Simulation summary

Crystal, Symmetry, System, Method, Remark, Result
V2W7, P-3m1, -, r²SCAN, -, electronic DOS in a window of about ±0.2 eV centered on the Fermi energy 0.392 states/eV per atom
TiTaW₄ intermetallic, Cmmm, "(100)-oriented surface, 4.5 Å thick film", GGA-PBEsol, -, electronic DOS in a window of about ±0.2 eV centered on the Fermi energy 1.473 states/eV per atom
YbAu₃ intermetallic, Pmmn, "(001)-oriented surface, 15.6 Å thick film", HSE, doubtful, electronic DOS in a window of about ±0.2 eV centered on the Fermi energy 0.297 states/eV per atom
copper arsenide (Cu₈As), I4/mmm, -, SCAN+rVV10, -, electronic DOS in a window of about ±0.2 eV centered on the Fermi energy 0.309 states/eV per atom
ScZn₂Ga₂ intermetallic, I4/mmm, -, HSE, -, electronic DOS in a window of about ±0.2 eV centered on the Fermi energy 0.178 states/eV per atom
CoPdP, P4/nmm, "(100) surface, 3.6 Å film", optB88-vdW, doubtful, electronic DOS in a window of about ±0.2 eV centered on the Fermi energy 0.694 states/eV per atom
Sc₅Ru₄Pt intermetallic, P4/mmm, "(101)-oriented surface, 9.4 Å thick film", HSEsol, -, electronic DOS in a window of about ±0.2 eV centered on the Fermi energy 0.574 states/eV per atom
Hf₂PdNi₃Al₂ intermetallic, P3m1, "(11-20)-oriented surface, 6.1 Å thick film", r²SCAN, -, electronic DOS in a window of about ±0.2 eV centered on the Fermi energy 0.803 states/eV per atom
terbium iridium silicide (TbIrSi₃), I4mm, -, HSE12, -, electronic DOS in a window of about ±0.2 eV centered on the Fermi energy 0.200 states/eV per atom; DOS spin polarization near EF 6.05 %; maximum atom-resolved spin moment 6.051 Bohr magnetons
Cu₂Ni₃Sn₂ intermetallic, Cm, -, r²SCAN, -, electronic DOS in a window of about ±0.2 eV centered on the Fermi energy 0.614 states/eV per atom
Nb₈Pd intermetallic, -, "thin (001)-oriented layer, ~14 Å thick ({110} of the parent cubic lattice), outermost Nb replaced by Zr", GGA-PBEsol, -, electronic DOS in a window of about ±0.2 eV centered on the Fermi energy 1.427 states/eV per atom
tungsten molybdenum chromium nitride (W₂MoCrN₄), P-6m2, "(11-20)-oriented surface, 5.6 Å thick film", HSE, -, electronic DOS in a window of about ±0.2 eV centered on the Fermi energy 0.243 states/eV per atom
hafnium niobium carbide (Hf₂NbC₃), P-3m1, "(10-10)-oriented surface, 5.6 Å thick film", vdW-DF3-opt2, "doubtful: the average over energy may be far from the value at the Fermi level itself, and can even change the other way", electronic DOS in a window of about ±0.2 eV centered on the Fermi energy 0.404 states/eV per atom
FeCo₅ intermetallic, P-3m1, "(10-10)-oriented surface, 13.6 Å thick film", HSE, "doubtful: the cells may differ in a second way, such as a distortion that only some of them made, so their differences needn't come from the stated change", electronic DOS in a window of about ±0.2 eV centered on the Fermi energy 0.226 states/eV per atom; DOS spin polarization near EF -19.07 %; maximum atom-resolved spin moment 3.129 Bohr magnetons
VPdAu intermetallic, I4mm, "(110)-oriented surface, 5.8 Å thick film", LDA, -, electronic DOS in a window of about ±0.2 eV centered on the Fermi energy 0.880 states/eV per atom
plutonium nickel carbide (PuNiC₂), Amm2, "(010)-oriented surface, 6.8 Å thick film", PBEsol+SOC, -, electronic DOS in a window of about ±0.2 eV centered on the Fermi energy 1.712 states/eV per atom; maximum atom-resolved spin moment 4.735 Bohr magnetons; maximum absolute site-resolved orbital moment m_orb 2.591 Bohr magnetons
niobium zinc tin carbide (Nb₄ZnSnC₂), P-6m2, "(11-20)-oriented surface, 6.3 Å thick film", GGA-PBEsol, -, electronic DOS in a window of about ±0.2 eV centered on the Fermi energy 0.750 states/eV per atom
CoAg intermetallic, P3m1, "(11-20)-oriented surface, 5.4 Å thick film", GGA-PBEsol, -, electronic DOS in a window of about ±0.2 eV centered on the Fermi energy 0.762 states/eV per atom; DOS spin polarization near EF -59.00 %; maximum atom-resolved spin moment 1.844 Bohr magnetons
TiAl₂ intermetallic, Pmmn, "(100)-oriented surface, 7.7 Å thick film", GGA-PBEsol, -, electronic DOS in a window of about ±0.2 eV centered on the Fermi energy 0.886 states/eV per atom
RhCu5, P4/mmm, "(110) surface, 5.5 Å film", r²SCAN, doubtful, electronic DOS in a window of about ±0.2 eV centered on the Fermi energy 0.791 states/eV per atom
Mg₅Sn₂ intermetallic, Ibam, "(010)-oriented surface, 14.1 Å thick film", r²SCAN, doubtful, electronic DOS in a window of about ±0.2 eV centered on the Fermi energy 0.426 states/eV per atom
CrRh₃ intermetallic, P-6m2, "(11-20)-oriented surface, 6.6 Å thick film", r2SCAN+rVV10, doubtful, electronic DOS in a window of about ±0.2 eV centered on the Fermi energy 1.270 states/eV per atom; DOS spin polarization near EF 38.92 %; maximum atom-resolved spin moment 3.707 Bohr magnetons
Ti6CrGa5, Immm, "(001) surface, 6.0 Å film", GGA-PBEsol, -, electronic DOS in a window of about ±0.2 eV centered on the Fermi energy 1.149 states/eV per atom; maximum atom-resolved spin moment 0.520 Bohr magnetons
gold fluoride (AuF₂), Cmce, "2D sheet, number of layers: 2", SOGGA, "doubtful: the k-mesh, or the interpolation on it, may be too coarse", electronic DOS in a window of about ±0.2 eV centered on the Fermi energy 0.393 states/eV per atom